Computed values

Calculations on a titanium dopant on an indium site in bixbyite In<sub>2</sub>O<sub>3</sub> (defect charge +1, In site with CN = 6, host d(In–O) = 2.13–2.23 Å) with DFT-r2SCAN (remark: such values missed their lab check, which had only other elements) yield an average initial-state In 3d core-level shift (CLS, binding-energy scale) from pristine bulk for 4 atoms in the shell 3.4 Å from the defect center, lower in value of the shell's 2 environments of 0.36 eV, an initial-state In 3d core-level binding energy shift relative to the pristine crystal, averaged over 2 atoms at 3.4 Å from the defect center (higher value of 2 inequivalent site types at that distance) of 0.42 eV and an initial-state E<sub>B</sub>(defective) − E<sub>B</sub>(pristine) for In 3d, averaged over 4 atoms 3.8 Å from the defect center of 0.38 eV.